r2SCAN+rVV10 run on InF3(01-12), top In atom (originally bonded to 6 F) carrying 1 SCH3 (the surface has 1 F fewer), 1.17 nm² cell finished: Bader charge of the In atom = 2.08 e, total Bader charge of the ligands = -0.32 e, outward displacement of the In atom = 0.08 Å, length of the In atom's shortest bond to the surface = 2.08 Å, number of the In atom's remaining bonds to the surface = 5
r²SCAN run on HfZrO4 in P-1, indium-for-zirconium substitution, atomically ordered alloy (remark: this charge state isn't settled) finished: Bader charge of the In atom (defect charge +3) = 2.05 e